1. 4H-SiC, carbon-on-silicon antisite next to a chlorine dopant on a carbon site, C on h and Si on k, m = 0 μB at charge +3, m = 1 μB at charge +2, q = +2 in a metastable configuration: HSE mass-weighted displacement ΔQ between the charge states (+3/+2) 0.67 amu^½ Å, largest displacement of an atom between the charge states (+3/+2) 0.07 Å
2. GaN, cadmium dopant on a gallium site next to a gallium vacancy, total magnetic moment 0 μB for q = 0 and 1 μB for q = -1, metastable configuration at q = -1: HSE (remark: the same atoms are lower as another defect) mass-weighted displacement ΔQ between the charge states (0/-1) 2.92 amu^½ Å, largest displacement of an atom between the charge states (0/-1) 0.20 Å
3. monoclinic HfO2, niobium dopant on a hafnium site next to the hydrogen interstitial, total magnetic moment 0 μB for q = +2 and 1 μB for q = +1, metastable configuration at q = +1: HSE (remark: the pair isn't bound at some charges) mass-weighted displacement ΔQ between the charge states (+2/+1) 1.32 amu^½ Å, largest displacement of an atom between the charge states (+2/+1) 0.11 Å
4. diamond-cubic Ge (Fd-3m), C on Ge's site next to C on Ge's site, net spin 0 μB at charge 0 and 1 μB at charge -1: HSE (remark: the pair isn't bound at some charges) mass-weighted displacement ΔQ between the charge states (0/-1) 9.18 amu^½ Å, largest displacement of an atom between the charge states (0/-1) 0.98 Å